First-principles data

RPA@r2SCAN run on dihafnium silicide (I4/mcm) finished: heat of formation = -0.71 eV/atom; vs measured: formation enthalpy = -190 kJ/mol (298 K)
DFT-r2SCAN run on lithium aluminum selenide (I-42d) finished: volume per atom = 23.1 A^3/atom
r2SCAN+D3(BJ) run on C6H18SSi2 (C2/c), at 6 GPa (remark: doubtful) finished: m_h* (harmonic average over directions) = 2.808 m₀
r2SCAN+rVV10+SOC run on SrBaSbI (R3m) finished: heat of formation = -1.72 eV/atom
r2SCAN+rVV10 run on SnAu3Pt4 (I4/mmm), on the lattice of Pt4Cu3Sn finished: N(E) within ~0.2 eV of E_F = 0.295 states/eV per atom
PET-OMAD-S (machine-learned potential) run on Mo3Nb3SiGe (R3) finished: heat of formation = -0.35 eV/atom
PET-MAD-S 1.6 (machine-learned potential) run on Ga5In3Sb5As3 (Pmm2), +1% biaxial strain in the (100) plane finished: volume per atom = 29.1 A^3/atom
DFT-r2SCAN run on Pd5MnIn4 (P4/mmm) (remark: not the ground state) finished: S-wave velocity of the polycrystalline material = 1.806 km s⁻¹, θ_D^el = 236.5 K
SevenNet-l3i5 (machine-learned potential) run on Mg2PdGaO6 (R3) finished: K_0 = 161 GPa
DFT-HSE06 run on In6AgSb (P4/mmm) finished: computed bandgap energy = 0.00 eV
DFT-HSE06 run on Rh2YB2C (I4/mmm) finished: computed bandgap energy = 0.00 eV
DFT-r2SCAN run on SnS (Fm-3m), on the lattice of GeS finished: average nearest-neighbour interatomic distance = 2.694 angstrom, average distance from the Sn site to its 6 nearest neighbors = 2.694 angstrom